Calculated properties

PBEsol gives rhombohedral CdZn₂Al₂O₆ [R3m] a mean electron mass of 0.29 m_e.

PBEsol gives cubic ZrSn₃C₄ [P4̄3m] (+0.5% uniaxial strain along [001]) a mean electron mass of 0.39 m_e.

GLLB-SC gives beta-tridymite SiO2 [P63/mmc] (+1.6% biaxial strain in the (10-10) plane) a mean electron mass of 0.61 m_e. In experiments on SiO2 (amorphous), the electron mass is 0.5 m_e (film, tunnelling effective mass, thermally grown thin oxide, Fowler-Nordheim tunnelling).

PBE gives Sr2HfSnO6 [I4/m] a mean electron mass of 0.39 m_e.

PBEsol gives KAgBr2 [P-3m1] (on the lattice of KAgCl2) a mean electron mass of 0.27 m_e.

PBEsol gives monoclinic Sc₄N₃F₃ [C2] (+2% uniaxial strain along [100], other dimensions held) a mean electron mass of 1.85 m_e.

PBEsol predicts that K4CuAgP2 [C2/m] (+1.5% biaxial strain in the (100) plane, other dimensions held) has a mean electron mass of 0.40 m_e.

r2SCAN predicts that Lu2Ge2O5 [P-3m1] (at 4 GPa) has a mean electron mass of 0.39 m_e.